First-principles data

| formula | space group | functional | remark | r2SCAN λ_ep at a hole doping of 0.1 h⁺/atom | logarithmic average phonon frequency ω_log at 0.1 holes per atom in r2SCAN [meV] | T_c (anisotropic, r2SCAN, 0.1 holes/atom) [K] | superconducting critical temperature T_c at a hole concentration of 0.1 per atom in r2SCAN [K] |
|---|---|---|---|---|---|---|---|
| defect chalcopyrite cadmium gallium telluride | - | DFT (r2SCAN) | - | 0.45 | 7.3 | 0.6 | 0.6 |
| Ag3SbSe2S2 | C2 | DFT (r2SCAN) | - | 0.57 | 7.5 | 1.6 | 1.4 |
| SbSiTe3 | R-3, #148 | DFT (r2SCAN) | - | 0.23 | 7.9 | 0.0 | 0.0 |
| Cd3Te2S | P3m1 | DFT (r2SCAN) | - | 0.34 | 5.1 | 0.0 | 0.0 |
| silicon diselenide (SiSe2) | P-3m1, #164 | DFT (r2SCAN) | - | 0.71 | 14.5 | 5.7 | 5.2 |
| In2ZnCu2S5 | Cm, #8 | DFT (r2SCAN) | - | 0.19 | 12.6 | 0.0 | 0.0 |
| B20 RuGe | P213, #198 | DFT (r2SCAN) | - | 0.19 | 18.7 | 0.0 | 0.0 |
| HgAg2GeTe3Se | Cm, #8 | DFT (r2SCAN) | - | 0.42 | 4.8 | 0.3 | 0.3 |
| CuBe2GaTe4 | I-42m | DFT (r2SCAN) | - | 0.31 | 12.8 | 0.0 | 0.0 |
| gallium(III) telluride (Ga2Te3) | Cc, #9 | DFT (r2SCAN) | the doped crystal may be unstable | 0.60 | 4.5 | 1.2 | 1.0 |
| HgCu2SiTe2Se2 | C2, #5 | DFT (r2SCAN) | - | 0.31 | 9.4 | 0.0 | 0.0 |
| HgCu2SiS4 | Pmn21, #31 | DFT (r2SCAN) | - | 0.29 | 14.0 | 0.0 | 0.0 |
| ordered Mg0.25Hg0.5Cd0.25Te | I-42m, #121 | DFT (r2SCAN) | - | 0.30 | 5.1 | 0.0 | 0.0 |
| Cu3AsS4 | Pmn21 | DFT (r2SCAN) | - | 0.22 | 17.3 | 0.0 | 0.0 |
| ordered Mg0.75Zn0.25Se | P-43m, #215 | DFT (r2SCAN) | - | 0.50 | 6.5 | 0.7 | 0.7 |
| Au2BaS2 | I41/amd, #141 | DFT (r2SCAN) | - | 0.28 | 5.3 | 0.0 | 0.0 |